Computed values

1. methyl-terminated amorphous SiO2 with residual OH (2.8 Si-CH3 and 1.4 OH per nm²), a model of SiOCH, reaction O-H* + Ru(tmm)(CO)3 → O-Ru(CO)3(tmm·H)* (Ru(tmm)(CO)3 = tricarbonyl(trimethylenemethane)ruthenium) at a full inhibitor layer of methanesulfonic acid (bound by MeSO3H + OH* → CH3SO3* + H2O; 0.7 per nm²), surface cell area 1.45 nm²: r2SCAN+rVV10 (remark: one patch of a glass that a learned potential made; the slab may have a lower form) Bader partial charge on the reacting O atom in the transition-state structure -1.45 e, Bader partial charge on the reacting H atom in the transition-state structure 0.51 e, Bader partial charge on the reacting Ru atom in the transition-state structure 0.99 e, Bader partial charge on the reacting C atom in the transition-state structure -0.17 e
2. MoO2Cl2* dissociation into MoOCl2* and O* on the Si-terminated (112) surface of tetragonal MoSi2 with 8.1 preadsorbed Cl atoms per nm², supercell area of 1.24 nm²: rev-vdW-DF2 (remark: this method missed its lab check on clean surfaces' barriers; the surface itself rearranges; the layer rearranges into a higher form than its reference, and a lower one may exist; it may split as it lands; the layer has a lower arrangement that the search missed; may include a further rebuilding of the surface) transition-state energy relative to the adsorbed reactant 0.30 eV
3. a-InGaZnO (In:Ga:Zn = 1:2:1), In atom (neighbours O at 2.09, 2.14, 2.14 and 2.14 Å; nearest metal Ga at 3.13 Å; 1.73 Å from the defect) with the most spin in its sphere at an O vacancy holding one H (charge 0; as H on metal; the missing O was bonded to 1 In and 2 Ga; nearest metals In at 1.7 Å, Ga at 1.8 Å, In at 2.7 Å, Ga at 2.8 Å and Ga at 3.3 Å): r2SCAN (remark: not checked against measurements; a learned potential made the glass; it may ionize in a larger cell; this method's Ga and In couplings were 30 to 70% too small in two measured radicals; the isotropic part lacks core polarization; this form is never the stable one in HSE06) A_iso(¹¹⁵In) 2163 MHz, ¹¹⁵In A-tensor principal value (smallest by absolute value) 2106 MHz, second-strongest principal hyperfine coupling to the indium-115 nucleus 2108 MHz, ¹¹⁵In hyperfine interaction along the principal axis of strongest coupling 2277 MHz
4. perovskite SrTiO3/SrSnO3 (111) superlattice, 2 and 2 cation planes in turn, stress-free, space group Pc, pseudocubic axes a ≤ b ≤ c: LDA (remark: not checked against measurements) length of lattice vector a 3.921 angstrom, unit-cell edge length b 3.934 angstrom, cell length c 3.934 angstrom, V_cell/Z 60.70 Å3, mean metal–anion–metal bridging angle between octahedra 162.1 degrees, largest departure of a unit-cell angle from 90° 0.3 degrees
5. gas-phase dissociation Ru(C2Me2)(CO)4⁺ → Ru(CO)4 + MeC≡CMe⁺, C2Me2: 2-butyne: ωB97M-V//ωB97X-D3(BJ) (remark: not checked against measurements) dissociation energy (T = 0 K) 3.33 eV
6. the reaction CHNH2* → CHNH* + H* on Si-terminated HfSi(210) (axes b < c < a): optB88-vdW//rev-vdW-DF2 (remark: not checked against measurements) ΔEr (each adsorbed species calculated separately) 0.20 eV
7. monoclinic (P21/c) HfO2 with Pb on 6.25% of the cation sites and compensating vacancies on 3.12% of the O sites, stress-free, one quasi-random Hf30Pb2O62 cell: r2SCAN+rVV10 (remark: not checked against measurements) calculated electronic band gap (counting any defect levels) 3.42 eV
8. a-InGaZnO (In:Ga:Zn = 3:1:1), In atom (neighbours O at 2.02, 2.08, 2.08, 2.11 and 2.31 Å; nearest metal Ga at 3.05 Å; 4.03 Å from the defect) at an O vacancy (charge +1; the missing O was bonded to 2 In, 1 Ga and 1 Zn; nearest metals Ga at 1.6 Å, In at 2.2 Å, In at 2.3 Å, Zn at 2.6 Å and Ga at 3.2 Å): LAK on r2SCAN geometries (remark: not checked against measurements; a learned potential made the glass; the structure isn't a minimum in HSE06; it may ionize in a larger cell; the isotropic part lacks core polarization; this form is never the stable one in HSE06) A_iso(¹¹⁵In) 59.6 MHz, ¹¹⁵In A-tensor principal value (smallest by absolute value) 58.4 MHz, second-strongest principal hyperfine coupling to the indium-115 nucleus 59.6 MHz, ¹¹⁵In hyperfine interaction along the principal axis of strongest coupling 60.8 MHz
9. GaInO4Zn (R3m), Al dopant on a Ga site (AlGa), ordered model, q = 0, defect density 1e20 cm⁻³, orientational average: HSE06 (partly with r2SCAN force constants) + T-matrix and Boltzmann transport (remark: the same calculation in r2SCAN missed its lab check; the real, disordered material conducts heat much less well) lattice thermal conductivity (T = 300 K, boundary mean free path Λb = 20 nm) 5.64 W/m-K, lattice thermal conductivity (T = 300 K, boundary mean free path Λb = 100 nm) 10.3 W/m-K, lattice thermal conductivity (T = 300 K, boundary mean free path Λb = 1000 nm) 17.6 W/m-K
10. freestanding (111)-oriented ZrO2 thin film 5 cation layers thick, cut from the ferroelectric orthorhombic Pca2_1 phase, polar axis along c, 1×2 supercell, 1 O²⁻ transferred from the negative to the positive surface per 92 Å²: r2SCAN+rVV10 (remark: not checked against measurements) cation layer 1–2 spacing (numbering from the +P face) 2.946 angstrom, cation layer 2–3 spacing (numbering from the +P face) 2.959 angstrom, cation layer 3–4 spacing (numbering from the +P face) 2.968 angstrom, cation layer 4–5 spacing (numbering from the +P face) 2.964 angstrom
11. interstitial O2 molecule in 1:1:4 amorphous In-Ga-Zn oxide (ratio In:Ga:Zn), at a site beside a void where it rests at charge 0 as a triplet O2 molecule, with O bonded to Zn at 2.41 Å, and O bonded to Zn at 2.22 Å: DD-PBE0 (remark: a learned potential made the glass; not checked against measurements, and a related check on crystals missed; one site in one model) (0/2-) transition level below the conduction band 0.84 eV, (0/-) acceptor level below the conduction band 1.36 eV, (-/2-) double acceptor level below the conduction band 0.31 eV
12. gas-phase dissociation nacnac⁻ → CH3NC(CH3)CHC(CH3)NCH2⁻ + H, parent molecule: the neutral radical of the N,N'-dimethyl-2,4-pentanediiminato ligand: ωB97M-V//ωB97X-D3(BJ) (remark: not checked against measurements) dissociation energy (T = 0 K) 3.33 eV
13. an isolated pair of neutral S atoms, lowest electronic state found, spin-unrestricted: scalar-relativistic Hartree-Fock (remark: unlike r2SCAN's) difference between the numbers of majority- and minority-spin electrons at 0.15 Å 2, difference between the numbers of majority- and minority-spin electrons at 0.4 Å 2, difference between the numbers of majority- and minority-spin electrons at 0.45 Å 2, difference between the numbers of majority- and minority-spin electrons at 0.5 Å 2, difference between the numbers of majority- and minority-spin electrons at 0.6 Å 2, difference between the numbers of majority- and minority-spin electrons at 0.7 Å 2
14. diamond (C), Ni interstitial (Ni(i)), neutral charge state: PBEsol (remark: from a small supercell, whose images affect the defect strongly) Ni–C distance to the 3 nearest C neighbors 1.72 angstrom, stretching force constant between nickel and each of its 3 nearest carbon atoms 26.3 eV/Å², nickel–carbon separation for the 4th to 6th closest neighbouring carbon atoms 1.77 angstrom, radial spring constant between nickel and the 4th to 6th closest carbon atoms 20.9 eV/Å²
15. diamond cubic Si (Fd-3m), substitutional Sn dopant adjacent to a substitutional N dopant (SnSi–NSi), charge 0, spin 1/2, about C3v symmetry, nucleus: Si with 4 Si at 2.35 to 2.37 Å, 7.63 Å from the atom with the most spin, mean of 3 alike: HSE06 ∫(ρ↑ − ρ↓) dV over the atom's Voronoi cell 0.005 electrons, net s-electron spin within the atom's projector augmented-wave sphere 0.001 electrons, local p-channel spin population (PAW-sphere projection) 0.001 electrons
16. a-InGaZnO (In:Ga:Zn = 1:1:2), In atom (with a share of the trapped electrons; neighbours O at 2.13, 2.13 and 2.26 Å; nearest metal Zn at 2.71 Å; 2.75 Å from the defect) at interstitial H (charge -1; as a hydroxyl; nearest metals In at 2.5 Å, In at 2.6 Å, In at 2.8 Å, Zn at 2.8 Å and Ga at 3.0 Å): HSE06 ΔSCF on r2SCAN geometries (remark: not checked against measurements; a learned potential made the glass; metals trap two of the electrons, and in HSE06 such forms are almost never as stable as charge +1; includes a lasting rearrangement of the glass; without the cell's charged background, about 0.2 eV higher per unit of positive charge) In 3d core-level shift (CLS) from the mean In binding energy in the pristine film -0.51 eV
17. HfO4Zr (P-1), Fe interstitial (Fe(i)), atomically ordered alloy: r2SCAN with HSE06 band edges (remark: a lower state may be missing; a further charge may be stable) maximum stable charge state, q_max 4 e
18. SiH2N(C(CH3)(NCH(CH3)2))(CH(CH3)2) on Co(0001): RPBE//rev-vdW-DF2 (remark: the same calculation in rev-vdW-DF2 missed its lab check) formation energy relative to CH4(g), NH3(g), SiH4(g) and H2(g) 8.36 eV
19. a-InGaZnO (In:Ga:Zn = 1:3:2), Zn atom (with a share of the trapped electrons; neighbours O at 1.99, 2.08 and 2.16 Å; nearest metal Ga at 2.52 Å; 1.64 Å from the defect) at an O vacancy (charge 0; the missing O was bonded to 1 In, 1 Ga and 1 Zn; nearest metals Ga at 1.4 Å, Zn at 1.6 Å, In at 2.4 Å, Ga at 3.1 Å and In at 3.4 Å): HSE06 on r2SCAN geometries (remark: such values missed their lab check; a learned potential made the glass) ⁶⁷Zn NQCC (C_Q) -20.9 MHz, electric-field-gradient (EFG) asymmetry η 0.54
20. a-InGaZnO (In:Ga:Zn = 3:1:2), In atom (bonded to 5 O at 2.08 to 2.19 Å), quenched sample no. 6, free of defects: r2SCAN (remark: such values missed their lab check, which had only other elements; a learned potential made the glass) ¹¹⁵In quadrupolar coupling constant C_Q 127 MHz, electric-field-gradient (EFG) asymmetry η 0.55
21. splitting of CH3N(CH2)CH2C(CH2)O* into co-products CH2C(CH2)O* and CH3NCH2* on the (111) face of copper: harmonic transition-state theory on RPBE//rev-vdW-DF2 log10 of the rate constant of the forward reaction in s⁻¹ at 200 °C 3.3, log10 of the rate constant of the forward reaction in s⁻¹ at 300 °C 5.2, log10 of the rate constant of the forward reaction in s⁻¹ at 400 °C 6.5, common logarithm of the rate constant of the back reaction in s⁻¹ per site, at 300 °C and unit coverages -0.1
22. gaseous TaCl4(NSi2H6), name: tetrachloro(disilylamido)tantalum: ωB97M-V//ωB97X-D3(BJ) ΔE_relax (cation, neutral geometry → cation geometry) -1.13 eV, ΔE_relax (anion, neutral geometry → anion geometry) -0.31 eV
23. anatase TiO2 (I41/amd), vacancy of Ti, charge 0, spin 1, about C1 symmetry, nucleus: O with 1 O at 1.21 Å and 2 Ti at 2.47 to 2.69 Å, 1.21 Å from the atom with the most spin: HSE06 (remark: the state is in doubt) local p-channel spin population (PAW-sphere projection) 0.735 electrons
24. reaction cyclo[C(CH2CH3)(Si)CHCHCHCH]* → (EtCp)* + Si* on Si-terminated CoSi2(111): r2SCAN+rVV10//rev-vdW-DF2 (remark: the same calculation in rev-vdW-DF2 missed its lab check) transition-state energy relative to the adsorbed reactant 0.89 eV
25. P42/nmc-phase ZrO2 whose cation sites are 6.25% Y and whose O sites are 1.56% vacant, the vacancies compensating the dopant, on a (001) polar-phase template at -2% epitaxial strain, in its own energetically favored orientation, one Zr30Y2O63 quasirandom configuration: r2SCAN+rVV10 (remark: not checked against measurements) ⟨ε∞⟩ 5.04
26. unsupported (010) nanosheet comprising 6 cationic layers of antipolar Pbca-HfO2, top and bottom surfaces each with 5 H2O added per 50 Å², Miller indices of the 10.0 × 5.2 × 5.0 Å cell: one-shot HSE06 on r2SCAN+rVV10 orbitals and geometries (remark: not checked against measurements) formation energy relative to monoclinic P21/c bulk and gas-phase H2O at 0 K 21.3 meV per cation, E(parent bulk) − E(monoclinic P21/c bulk) 56.9 meV per cation
27. wurtzite AlN alloyed with In at 25% of cation sites, where In-containing and In-free basal cation planes alternate, no external stress, supercell composition Al36In12N48: HSE06 (remark: the same calculation in r2SCAN+rVV10 missed its lab check) kt² 4.4 %
28. Ag2Y (I4/mmm), r2SCAN-optimized geometry: r2SCAN with spin–orbit coupling + Boltzmann transport with a constant relaxation time (remark: the same calculation in r2SCAN missed its lab check on Hall coefficients for a constant mean free path) initial slope dρ_H/dB of the ordinary Hall resistivity for B ∥ a at 295 K (negative if electron-like) -3.54 ×10⁻¹⁰ m³/C, weak-field ordinary Hall constant at 295 K for a c-axis field (positive if hole-like) 1.16 ×10⁻¹⁰ m³/C, ordinary RH at 295 K (low-field limit, directional average, negative if electron-like) -1.98 ×10⁻¹⁰ m³/C
29. the gas-phase dissociative ionization e⁻ + SiBr4 → SiBr3 + Br⁺ + 2 e⁻: r2SCAN-D4//ωB97X-D3(BJ) (remark: not checked against measurements) 0 K thermochemical threshold energy 15.46 eV
30. SnO2 (space group P42/mnm) with 2.08% of the Sn atoms replaced by Sb (5.7×10²⁰ cm⁻³), neutral dopants in a periodic supercell, undoped r2SCAN lattice parameters, without SOC: r2SCAN (remark: not checked against measurements) Fermi level position above the conduction band edge of the undoped host in the rigid-band approximation (RBA) at the same electron count 0.899 eV, rigid-band DOS at EF of the host at the same n-type carrier concentration 1.2e+21 per eV per cm³
31. gas-phase dissociation TiCl3(NMe2)⁺ → TiCl2(NMe2)⁺ + Cl: ωB97M-V//ωB97X-D3(BJ) (remark: not checked against measurements) dissociation energy (T = 0 K) 2.97 eV
32. F on O's site in a stack of amorphous SiO2 between W(110) electrodes with 1.8 more O per nm², site in the amorphous SiO2 film with 2 Si bonds, 9.6 Å from the electrode's outermost plane at interface 1, 8.8×10¹³ cm⁻²: r2SCAN (remark: one site in one model; the defect moves or rebonds away from this site) equilibrium defect charge state at the electrode's Fermi level 0.00 e, number of electrons the electrode gains from the defect, from Bader analysis 0.00, Bader partial charge of F -0.88 e, F–Si bond length, the shortest bond of the F atom 1.59 angstrom